First-principles data

Compound  Space group  System  Method  Remark  Result
gas-phase dissociative electron attachment e⁻ + TaCl4(dmp) → TaCl3(dmp) + Cl⁻  -  dmp: 3-dimethylaminopropyl  PBE0-D3(BJ)//ωB97X-D3(BJ)  not checked against measurements  thermodynamic energy threshold E$_{thr}$ at 0 K 0.28 eV
GaN (P63mc) at a doping level of 1.2×10²¹ cm⁻³ (2.78% substitution of N by O)  -  non-SOC calculation, ordered array of neutral impurities, host at its undoped r2SCAN lattice constants  DFT (r2SCAN)  not checked against measurements  no. of mobile electrons per dopant atom 1
AlN(0001) with every outermost Al atom capped, 75% by NH$_{2}$ and 25% by NH$_{3}$  -  dicarbonyl(cyclopentadienyl)(ethyl)ruthenium adsorbed, lateral cell area: 1.00 nm²  transition-state theory on optB88-vdW//r²SCAN+rVV10  not checked against measurements; the polar slab has an unscreened field  Arrhenius activation energy for molecular desorption (250 °C) 0.64 eV; 150 °C rate constant for desorption as the intact molecule, as log10(k/s⁻¹) 10.1; 250 °C rate constant for desorption as the intact molecule, as log10(k/s⁻¹) 11.6; 350 °C rate constant for desorption as the intact molecule, as log10(k/s⁻¹) 12.6
non-crystalline Ga-Zn oxide of metal composition Ga:Zn = 1:5  -  O atom (bonded to 1 Ga and 2 Zn; to 1 Ga and 3 Zn without the defect; 3.63 Å from the defect) at interstitial H (charge +1; as a hydroxyl; nearest metals Zn at 2.3 Å, Zn at 2.4 Å, Zn at 2.5 Å, Zn at 2.7 Å and Zn at 2.7 Å)  HSE06 on r²SCAN geometries  such values missed their lab check; a learned potential made the glass; includes a lasting rearrangement of the glass  C_Q(¹⁷O) 4.30 MHz
W2N  I41/amd  r2SCAN structure  hybrid DFT (HSE06)  the lattice has imaginary phonons at 295 K in one or more functionals  resistivity–mean free path product for transport along a, constant-λ approximation 8.30 ×10⁻¹⁶ Ω m²; ρλ along the c axis at constant λ 10.8 ×10⁻¹⁶ Ω m²; ρλ product (constant mean free path, from the direction-averaged conductivity) 8.99 ×10⁻¹⁶ Ω m²
P6₃mc phase of GaN with 2.08% of its gallium atoms replaced by beryllium (9.2×10²⁰ cm⁻³)  -  neutral dopants in a periodic supercell, undoped r2SCAN lattice parameters  DFT (r2SCAN)  the same calculation in HSE06 missed its lab check  relative SOC shift of the hole optical mass in the pristine crystal under equivalent rigid-band hole doping 0.0 %
otherwise H-passivated 4H-SiC(0001) surface with bilayer-high steps  -  reaction Al(CH3)3(g) → Al(CH3)2* + CH3* (dissociative adsorption; Al(CH3)2 goes to the C atom and CH3 to the Si atom) at an atom of a step's edge and the lower terrace's nearest (bare C and bare Si), 2.62 nm² slab cell  r²SCAN+rVV10  -  change in the pre-reaction adsorption energy on including ZPE 0.00 eV; zero-point correction to ΔE$_{rxn}$, from the separated reactants to the product 0.09 eV
prereaction complex for the ligand exchange RhCl(PF3)2(g) + SiH3N(CH3)2(g) → Rh(N(CH3)2)(PF3)2(g) + SiH3Cl(g)  -  spin multiplicity 1  ωB97M-V//ωB97X-D3(BJ)  not checked against measurements  298 K enthalpy referenced to the isolated reactants -126.2 kJ/mol
elementary step SiH$_{2}$CH$_{3}$* + * → CH$_{3}$* + SiH$_{2}$* on tetragonal WSi$_{2}$(112) with Si termination  -  -  harmonic transition-state theory on RPBE//rev-vdW-DF2  -  log10 of the forward rate constant in s⁻¹ at 200 °C 0.2; log10 of the forward rate constant in s⁻¹ at 300 °C 2.2; log10 of the forward rate constant in s⁻¹ at 400 °C 3.6; 300 °C reverse rate constant per site at unit coverages, log10(k/s⁻¹) 0.4
bare W(110) slab  -  reaction HfCp(NMe2)3 → C11H22HfN3* + H* (by C-H scission; HfCp(NMe2)3 = (cyclopentadienyl)tris(dimethylamido)hafnium) at a full inhibitor layer of hexanethiol (bound by HexSH → C6H13S* + ½ H2; 6.1 per nm²), less one molecule per cell,, cell footprint 1.48 nm², gas pressure set to 10 Pa  transition-state theory on optB88-vdW//r²SCAN+rVV10  not checked against measurements; from a constrained structure, not a true saddle; the final products' energy is unknown; the inhibitors move aside, over an unknown barrier; the reference layer relaxed to a lower form; with estimated vibrations  common logarithm of the net per-site reaction rate in s⁻¹ at 150 °C, competition from other reactions ignored -67.9; common logarithm of the net per-site reaction rate in s⁻¹ at 250 °C, competition from other reactions ignored -56.3; common logarithm of the net per-site reaction rate in s⁻¹ at 350 °C, competition from other reactions ignored -48.3
a-InGaZnO (In:Ga:Zn = 3:1:2)  -  O atom (bonded to 1 In, 1 Ga and 1 Zn; 2.02 Å from the defect) at an O vacancy (charge +2; the missing O was bonded to 1 In, 1 Ga and 2 Zn; nearest metals Zn at 2.0 Å, Zn at 2.3 Å, In at 2.6 Å, Ga at 2.6 Å and In at 3.3 Å)  DFT (r2SCAN)  such values missed their lab check; a learned potential made the glass  C_Q(¹⁷O) 5.21 MHz; quadrupolar asymmetry parameter η$_{Q}$ 0.22
the reaction SiH2SiH2* → 2 SiH2* on Si-terminated NiSi2(111)  -  -  harmonic transition-state theory on r²SCAN+rVV10//rev-vdW-DF2  the same calculation in rev-vdW-DF2 missed its lab check on barriers  log10 of the forward rate constant in s⁻¹ at 200 °C -0.5; log10 of the forward rate constant in s⁻¹ at 300 °C 1.8; log10 of the forward rate constant in s⁻¹ at 400 °C 3.4; 300 °C reverse rate constant per site at unit coverages, log10(k/s⁻¹) 5.5
GaN(10$\bar{1}$0), starting from the clean surface, with 2.0 N per nm² each exchanged for 3 Cl  -  lateral cell area of 0.99 nm²  r²SCAN+rVV10  -  avg. Bader partial charge, added Cl on 1 Ga -0.58 e; mean Cl-Ga bond distance for added Cl coordinated to 1 Ga 2.140 Å
gaseous IrCl(PF3)  -  name: chloro(trifluorophosphine)iridium  ωB97M-V//ωB97X-D3(BJ)  not a one-electron transition, so may not be a spectrum's first strong band  iridium 5d content of the orbital vacated by vertical electron removal 52 %; chlorine 3p content of the orbital vacated by vertical electron removal 41 %; root-mean-square orbital radius r$_{rms}$ of the electron removed by vertical ionization 1.7 Å
Ni-site Mo in amorphous Ni$_{50}$Ta$_{50}$  -  avg. over sites  RPBE on r²SCAN geometries  not checked against measurements; a learned potential made the glass; only 2 sites gave a value  E$_{sub}$ (vs. bulk Mo and bulk Ni) 1.01 eV
1T-HfS$_{2}$  P$\bar{3}$m1  C in an interstitial position  r²SCAN+rVV10 with HSE06 band edges  a lower state may be missing; a charge may not be stable  (2+/1+) thermodynamic transition level above the valence band edge 0.61 eV; (2+/1+) thermodynamic transition level below the conduction band edge 1.24 eV; (1+/0) thermodynamic transition level above the valence band edge 0.69 eV; (1+/0) thermodynamic transition level below the conduction band edge 1.17 eV; (0/1-) thermodynamic transition level above the valence band edge 0.96 eV; (0/1-) thermodynamic transition level below the conduction band edge 0.89 eV
a-Si$_{2}$N$_{2}$O surface with 1.7 NH$_{2}$ nm⁻², 3.4 OH nm⁻² and 3.4 NH nm⁻²  -  reaction Hf(NMe2)4 → HfC8H24N4(H)* (in which the surface's O-H bond parts, with what it took from the surface in brackets; Hf(NMe2)4 = tetrakis(dimethylamido)hafnium), lateral cell area: 1.18 nm²  HSE06-D3(BJ)//r²SCAN+rVV10  r2SCAN+rVV10 missed its lab check on barriers; from a constrained structure, not a true saddle; its edge-sharing tetrahedra may be unusually reactive; one patch of a glass that a learned potential made; the slab has a lower form  ΔE‡ relative to the separated reactants -1.58 eV
Ru(0001) (clean surface)  -  Cl atom (bonded to 3 Ru of the surface) of reacted HCl (split into Cl (on Ru) and H (on Ru)), adsorbed at an areal density of 0.99/nm²  RPBE ΔSCF on r²SCAN+rVV10 geometries  other products may be lower  Cl 2p3/2 binding energy (referenced to the Fermi level, calibrated to one measured line) 198.94 eV
substitutional Cl at the O site in a-InGaZnO with In:Ga:Zn = 1:3:2  -  nearest neighbors of the original O atom: Ga (1.79 Å), Zn (1.94 Å), Zn (2.10 Å), In (2.41 Å)  DFT (r2SCAN)  a learned potential made the glass; not checked against measurements; one site in one model  reaction energy ΔE for V_O (charge 0) + ½Cl$_{2}$ → filled site (charge +1) with E$_{F}$ at the conduction band minimum (negative if favourable) -0.77 eV; reaction energy ΔE for V_O (charge +2) + ½Cl$_{2}$ → filled site (charge +1) with E$_{F}$ at the conduction band minimum (negative if favourable) -1.79 eV
solid Y(C12H19N2)(C5H5)2 (C12H19N2 has SMILES CC(C)[N-]C(NC(C)C)=C1C=CC=C1)  -  molecular crystal, SG P21/c, 4 f.u./primitive cell  PBE0-D4//rev-vdW-DF2  the same calculation in rev-vdW-DF2 missed its lab check on differences between like compounds  static sublimation energy without vibrational contributions 127.7 kJ/mol; Δ$_{sub}$H at 298 K (approximated by static Δ$_{sub}$E − 2RT) 122.8 kJ/mol; D4 contribution to ΔE$_{sub}$ (static) 129.4 kJ/mol
amorphous In-Ga-Zn oxide (In:Ga:Zn = 5:1:6)  -  O atom (bonded to 1 In and 3 Zn at 1.97 to 2.12 Å), defect-free, quenched sample 1  DFT (r2SCAN)  such values missed their lab check; a learned potential made the glass  C_Q(¹⁷O) 3.22 MHz; quadrupolar asymmetry parameter η$_{Q}$ 0.13
coherent, periodic (110) multilayer of perovskite-phase SrTiO$_{3}$ and BaZrO$_{3}$  -  alternating 3 and 1 cation planes, zero stress  HSE06 on r²SCAN+rVV10 geometries  not checked against measurements  energy measured from the phase-separated perovskites 0.75 SrTiO$_{3}$ + 0.25 BaZrO$_{3}$ 120.4 meV per formula unit
polar orthorhombic (Pca21) HfO$_{2}$ with Ti on 12.5% of the cation sites  -  (001) epitaxial film, 0% biaxial strain, alloy modeled by one Hf$_{28}$Ti$_{4}$O$_{64}$ SQS  r²SCAN+rVV10  -  volume per cation 32.54 Å^3; mean polar off-site displacement of the anion sublattice from fluorite 0.279 Å; σ$_{in}$-plane, mean (+ tensile, − compressive) 0.0 GPa
Mo(110), with half a layer of O in threefold hollows (2×1)  -  O atom (bonded to C, and to 2 Mo of the surface; O-C 1.30 Å, O-surface Mo 2.17 to 2.21 Å) of intact adsorbed W(CO)6, coverage 0.89 per nm²  r²SCAN ΔSCF on r²SCAN+rVV10 geometries  its lab check passed, but had no case like this; at best metastable, as a reacted form is lower  O 1s binding energy (referenced to the Fermi level, calibrated to one measured line) 531.59 eV